amorphous form of InGaZnO4, Ga atom (bonded to 5 O at 1.83 to 2.09 Å), defect-free, melt-quenched sample 8; r2SCAN (remark: such values missed their lab check; a learned potential made the glass); quadrupole interaction constant C_Q of the ⁷¹Ga nucleus -11.5 MHz; quadrupole asymmetry parameter η 0.26